HISS run on La3AuAl3Si2(10-10) (P-62m, #189), 6.2 Å slab (remark: doubtful: it includes the strain energy of another functional's geometry) finished: surface energy = 0.98 J/m2
PBEsol+SOC run on CaCo3V4O12 (Im-3, #204), neutral vanadium vacancy (Vac_V), supercell size: 40 atoms (remark: doubtful: the cells may be in different spin or electronic states, so their differences needn't come from the stated change) finished: net spin moment of the cell = 15.43 μB, largest spin moment on one atom = 2.436 μB
PBEsol run on CaMgTaN3 (P2_1/m, #11) finished: hole mass (harmonic mean over directions) = 0.813 m_e
HSE03 run on Sr2Ni3(10-10) (P-3m1, #164), 10.5 Å slab (remark: doubtful: the cells may be in different spin or electronic states, so their differences needn't come from the stated change) finished: work function = 2.86 eV